Calculated properties

| compound | system | method | remark | result |
|---|---|---|---|---|
| amorphous SiO2 with 4.1 OH per nm² | (1-ethyl-1,4-cyclohexadiene)(ethylbenzene)ruthenium adsorbed on a full inhibitor layer of trimethoxy(propyl)silane (bound by Si(nPr)(OMe)3 + H* → SiC5H13O2* + CH4O; 2.8 per nm²), 1.45 nm² cell, gas at 10 Pa | transition-state theory on optB88-vdW//r2SCAN+rVV10 | not checked against measurements; one patch of a glass that a learned potential made; the slab has a lower form; with estimated vibrations | log10(θ) at adsorption-desorption equilibrium for the intact molecule, 250 °C, reactions ignored -6.9 |
| hydroxylated m-HfO2(-111) (2.3 terminal OH/nm², 2.3 bridging OH/nm²) | tetrakis(dimethylamido)hafnium adsorbed on a full inhibitor layer of (dimethylamino)trimethylsilane (bound by SiMe3(NMe2) + H* → SiC3H9* + C2H7N; 3.1 per nm²), cell footprint 1.31 nm², gas pressure set to 10 Pa | transition-state theory on rev-vdW-DF2//r2SCAN+rVV10 | not checked against measurements; with estimated vibrations | log10(θ) at adsorption-desorption equilibrium for the intact molecule, 250 °C, reactions ignored -10.5 |
| clean TiN (100) facet | MoCl5 adsorbed on a full inhibitor layer of butylsilane (bound by SiH3(nBu) → SiC4H11* + ½ H2; 5.6 per nm²), less one molecule per cell,, cell footprint 1.78 nm², gas pressure set to 10 Pa | transition-state theory on r2SCAN+rVV10 | not checked against measurements; the adsorbed precursor is ionized, so this holds only at about one per cell; with estimated vibrations | log10(θ) at adsorption-desorption equilibrium for the intact molecule, 400 °C, reactions ignored -5.3 |
| W (110), bare | tetrakis(dimethylamido)molybdenum adsorbed on a full inhibitor layer of butanethiol (bound by BuSH → C4H9S* + ½ H2; 6.1 per nm²), cell footprint 1.48 nm², gas pressure set to 10 Pa | transition-state theory on r2SCAN+rVV10 | not checked against measurements; with estimated vibrations | log10(θ) at adsorption-desorption equilibrium for the intact molecule, 250 °C, reactions ignored -11.2 |
| amorphous Si3N4 with 4.3 NH2 and 4.3 NH per nm² | tetrakis(dimethylamido)hafnium adsorbed on a full inhibitor layer of octylphosphonic acid (bound by OctPO3H2 + NH2* → PC8H18O3* + NH3; 4.3 per nm²), 1.16 nm² cell, gas at 10 Pa | transition-state theory on ωB97M-V//r2SCAN+rVV10 | not checked against measurements; one patch of a glass that a learned potential made; the slab has a lower form; with estimated vibrations | log10(θ) at adsorption-desorption equilibrium for the intact molecule, 250 °C, reactions ignored -9.1 |
| Cu (111), bare | tricarbonyl(trimethylenemethane)ruthenium adsorbed on a full inhibitor layer of isopropanol (bound by iPrOH → C3H7O* + ½ H2; 3.4 per nm²), less one molecule per cell,, cell footprint 1.48 nm², gas pressure set to 10 Pa | transition-state theory on rev-vdW-DF2//r2SCAN+rVV10 | not checked against measurements; it binds more strongly between the inhibitors; rates may be too high at low temperature; the inhibitors move aside, over an unknown barrier; with estimated vibrations | log10(θ) at adsorption-desorption equilibrium for the intact molecule, 250 °C, reactions ignored -15.5 |
| bare Ru(0001) | HfCl4 adsorbed on a full inhibitor layer of imidazole (bound by imidazole → C3H3N2* + ½ H2; 4.4 per nm²), less one molecule per cell,, 1.57 nm² cell, gas at 10 Pa | transition-state theory on rev-vdW-DF2//r2SCAN+rVV10 | not checked against measurements; with estimated vibrations | log10(θ) at adsorption-desorption equilibrium for the intact molecule, 250 °C, reactions ignored 0.0 |